DFT-r2SCAN predicts that a gold dopant on a zinc site (site 2 of 5) in tetragonal Ca<sub>2</sub>Zn<sub>7</sub>Ga in No. 115 (7.14% Au doping) has a volumetric strain based on volume per atom of 0.665 %. r²SCAN+D3(BJ) gives a tin dopant on an iodine site in orthorhombic IOF<sub>3</sub> in No. 19 (25% Sn doping) (remark: doubtful) a volumetric strain based on volume per atom of -3.651 %. r²SCAN+D3(BJ) predicts that a hafnium dopant on a tantalum site (site 1 of 2) in 4Hc-TaSe<sub>2</sub> in No. 186 (1 out of 16) (remark: doubtful: the cells may differ in a second way, such as a distortion that only some of them made, so their differences needn't come from the stated change) has a volumetric strain based on volume per atom of 1.058 %. r²SCAN+rVV10 gives an oxygen dopant on a sulfur site in tetragonal Ni<sub>5</sub>GeS<sub>2</sub> in No. 139 (1 out of 8) (remark: doubtful: the cells may be in different spin or electronic states, so their differences needn't come from the stated change) a volumetric strain based on volume per atom of -0.454 %. DFT-r2SCAN predicts that a sodium dopant on a zirconium site in rhombohedral Zr<sub>2</sub>Ti<sub>2</sub>VN<sub>5</sub> in No. 166 (1 out of 8) (remark: doubtful: the cells may differ in a second way, such as a distortion that only some of them made, so their differences needn't come from the stated change) has a volumetric strain based on volume per atom of -0.362 %. DFT-PBEsol predicts that Ti substituting for Ca in Ca2MgAg4Al3 in P-4m2 (25% Ti) has a volumetric strain based on volume per atom of -8.663 %. DFT-HSE06 gives Sb substituting for Nb in KNbO3 in P4mm (25% Sb) (remark: doubtful) a volumetric strain based on volume per atom of -2.615 %. DFT-r2SCAN gives a zinc dopant on a lithium site in rhombohedral LiSbF<sub>6</sub> in No. 148 (1 out of 4) a volumetric strain based on volume per atom of 3.018 %. DFT-r2SCAN gives an yttrium dopant on an ytterbium site in B1 YbAs (1 out of 16) a volumetric strain based on volume per atom of 0.228 %. DFT-r2SCAN gives a rhodium dopant on a cobalt site in cubic Mn<sub>2</sub>CoGe in No. 216 (1 out of 8) (remark: doubtful: the cells may be in different spin or electronic states, so their differences needn't come from the stated change) a volumetric strain based on volume per atom of -0.875 %. DFT-PBEsol predicts that a sulfur dopant on a bromine site (site 1 of 3) in triclinic CsInBr<sub>3</sub> in No. 2 (1 out of 18) has a volumetric strain based on volume per atom of 0.406 %. DFT-r2SCAN predicts that a sulfur dopant on a fluorine site in cubic LaInF<sub>6</sub> in No. 225 (1 out of 24) (remark: doubtful: the cells may differ in a second way, such as a distortion that only some of them made, so their differences needn't come from the stated change) has a volumetric strain based on volume per atom of -6.034 %.